Within r²SCAN+rVV10, Li₂TlAlSe₄ in I4̄ is found to have an electron density of states mass of 0.36 m_e, an effective density of conduction states at 300 K of 5.3e+18 per cm³, a distance to the next conduction band of 1.79 eV, a hole mass of 1.1 m_e, a hole density of states mass of 4.3 m_e and an effective density of valence states at 300 K of 2.2e+20 per cm³. KAgTeF₆ in P3 was studied in r²SCAN with spin–orbit coupling, where its valence spin splitting equals 170 meV, its conduction spin splitting equals 72 meV and its conduction spin splitting coefficient α equals 0.31 eV Å. Within r2SCAN, Sc₂MoCr in P4mm is found to have a nearest neighbours (Mo–Cr) of 2.57 Å, a nearest neighbours (Sc–Cr) of 2.84 Å and a nearest neighbours (Sc–Mo) of 2.88 Å. Tl₃Ca₂HgF₉ in P3̄m1 was studied in r²SCAN shifted to the HSE06 gap, where its refractive index at 589 nm (across c) equals 1.74 and its refractive index at 589 nm (along c) equals 1.73. Within r2SCAN, Rb2SnF6 in P-3m1 is found to have a theoretical least direct gap with spin-orbit coupling of 6.51 eV. Within HSE06, Gd3OsO7 in Amm2 is found to have a theoretical least direct gap of 2.51 eV. Ta₃Co₃C in Fd3̄m was studied in r2SCAN, where its states at the Fermi level equals 0.95 per eV per atom. Within r²SCAN+rVV10, KPbNpCl₆ in P3̄1c is found to have a sizes of spin moments (with spin-orbit coupling, Np) of 3.56 μB.